Task: estimate the HSE06 on r2SCAN geometries result for an O atom (bonded to 2 In and 2 Zn; 2.79 Å from the defect) at interstitial H (charge +1; as a hydroxyl; nearest metals Zn at 2.4 Å, In at 2.6 Å, Ga at 2.6 Å, In at 2.8 Å and In at 2.9 Å) in amorphous InGaZnO4 (cooled at 270 K/ps) (remark: such values missed their lab check; a learned potential made the glass).
Answer: quadrupole coupling C_Q of ¹⁷O -0.97 MHz